DFT results

MACE-MPA-0 (machine-learned potential) run on AlGa2N2As in Imm2 (remark: doubtful: it relaxed to a cell whose proportions differ from the given one's by over 8%) finished: G_Hill = 43.50 GPa, Young's modulus (Voigt–Reuss–Hill average) = 113.7 GPa, ν_VRH = 0.306, empirical-model Hv = 6.569 GPa, polycrystalline longitudinal sound velocity = 5.543 km s⁻¹, S-wave velocity of the polycrystalline material = 2.928 km s⁻¹
HSE run on AgBC4P4 in P-43m finished: G_Hill = 3.56 GPa, Young's modulus (Voigt–Reuss–Hill average) = 10.20 GPa, c11 = 28.44 GPa, c12 = 23.89 GPa, c44 = 4.80 GPa, ν_VRH = 0.433
r²SCAN run on Sn2Pb2SeTe3 in R-3m finished: G_Hill = 28.38 GPa, Young's modulus (Voigt–Reuss–Hill average) = 70.26 GPa, c11 = 80.37 GPa, c12 = 20.76 GPa, c13 = 33.21 GPa
PET-OMat-S (machine-learned potential) run on Rh-Ga-Al compound RhGa4Al in I4/mcm finished: G_Hill = 45.98 GPa, Young's modulus (Voigt–Reuss–Hill average) = 117.7 GPa, c11 = 169.0 GPa, c12 = 27.25 GPa, c13 = 53.87 GPa, c33 = 204.1 GPa
EAM (force field) run on Ni-Pt compound Ni5Pt4 in I4/mmm finished: G_Hill = 56.55 GPa, Young's modulus (Voigt–Reuss–Hill average) = 155.4 GPa, c11 = 300.9 GPa, c12 = 127.5 GPa, c13 = 181.9 GPa, c33 = 260.9 GPa
PET-OMAD-S (machine-learned potential) run on Ru6Pt in R-3m finished: G_Hill = 181.6 GPa, Young's modulus (Voigt–Reuss–Hill average) = 456.9 GPa, c11 = 592.9 GPa, c12 = 200.9 GPa, c13 = 164.4 GPa, c33 = 590.2 GPa
PET-OMat-S (machine-learned potential) run on Fe-Pt compound Fe8Pt in I4/mmm finished: G_Hill = 74.21 GPa, Young's modulus (Voigt–Reuss–Hill average) = 192.0 GPa, c11 = 214.9 GPa, c12 = 122.3 GPa, c13 = 126.5 GPa, c33 = 213.7 GPa
Stillinger-Weber (force field) run on Cd2HgZn3Te6 (cadmium mercury zinc telluride) in P31m finished: G_Hill = 19.26 GPa, Young's modulus (Voigt–Reuss–Hill average) = 51.02 GPa, largest normal-mode wavenumber at the simulation cell's Brillouin-zone center = 265.5 1/cm, energy relative to the composition-weighted average of CdZnTe2 and HgZnTe2 in their P3m1 forms = -0.031 meV per atom, ν_VRH = 0.324, polycrystalline longitudinal sound velocity = 3.456 km s⁻¹
GGA-PBEsol run on Bi2Te2O7 in C2/m finished: G_Hill = 23.84 GPa, Young's modulus (Voigt–Reuss–Hill average) = 58.87 GPa, ν_VRH = 0.235, polycrystalline longitudinal sound velocity = 3.057 km s⁻¹, S-wave velocity of the polycrystalline material = 1.800 km s⁻¹, Debye temperature from elastic constants = 235.2 K
AM05 run on Cs2PdH4 (cesium palladium hydride) in I4/mmm finished: G_Hill = 4.81 GPa, Young's modulus (Voigt–Reuss–Hill average) = 12.58 GPa, c11 = 15.10 GPa, c12 = 8.20 GPa, c13 = 7.39 GPa, c33 = 22.79 GPa
MACE-MPA-0 (machine-learned potential) run on La-Au-Zn-Al compound LaAu2ZnAl in F222 finished: G_Hill = 15.60 GPa, Young's modulus (Voigt–Reuss–Hill average) = 43.93 GPa, c11 = 92.87 GPa, c12 = 63.14 GPa, c13 = 79.44 GPa, c33 = 104.0 GPa
SevenNet-0+D3(BJ) (machine-learned potential) run on ZnMgSiO4 in Cm finished: G_Hill = 32.86 GPa, Young's modulus (Voigt–Reuss–Hill average) = 89.42 GPa, ν_VRH = 0.360, polycrystalline longitudinal sound velocity = 6.267 km s⁻¹, S-wave velocity of the polycrystalline material = 2.927 km s⁻¹, Debye temperature from elastic constants = 438.0 K